At the LDA (VWN) level, Mn5Pt (Cmmm) (+2.25% shear strain between [001] and [100]) shows a near-Fermi-level density of states (DOS, window half-width ≈ 0.4 eV) of 1.117 states/eV per atom and a highest spin magnetic moment among all atomic sites of 2.206 Bohr magnetons.
At the SevenNet-0 (machine-learned potential) level, trigonal TiV3In2C2 (P3m1, #156) shows a lowest q = 0 optical phonon frequency ν_opt (minus sign if imaginary) of 54.64 1/cm.
According to GW (G0W0@PBEsol), monoclinic PdS2O5 (C2/c, #15) (+2.4% biaxial strain in the (010) plane) has a computed VBM–CBM gap of 2.59 eV.
At the GGA-PBEsol level, KNbN2 (Fd-3m) (remark: doubtful: two programs disagree under PBEsol) shows a formation energy from the elements of -0.77 eV per atom.
At the MACE-MPA-0 (machine-learned potential) level, cubic Sr3ZnO4 (Pm-3m, #221) shows a V/N of 16.0 Å³/atom.
According to LAK, trigonal HfV3Cd2C2 (P3m1, #156) (remark: doubtful: the average over energy may be far from the value at the Fermi level itself, and can even change the other way) has a near-Fermi-level density of states (DOS, window half-width ≈ 0.2 eV) of 0.578 states/eV per atom.
At the rev-vdW-DF2 level, HfPo (P63/mmc) shows a mean Fermi velocity ⟨vF⟩ of 2.193 10⁵ m/s.
At the GGA-PBEsol level, rhombohedral YAgSeTe (R-3m, #166) shows an electron effective mass m* of 0.57 m_e.